| crystal | space group | system | functional | result |
|---|---|---|---|---|
| Sn2SiO6 | Pnnm | - | r2SCAN+rVV10 | volume 10.5 Å³ per atom |
| orthorhombic CuCsTe3Se | P212121, orthorhombic | - | r2SCAN+rVV10 | bulk modulus 18 GPa |
| Fe3In2GaO9 | P63/mcm | (0001) surface | r2SCAN+U | ionization potential 5.69 eV |
| rhombohedral VRuAl2O6 | R3, rhombohedral | - | r2SCAN+U | largest atomic moment 1.55 μB; magnetisation 0.12 T |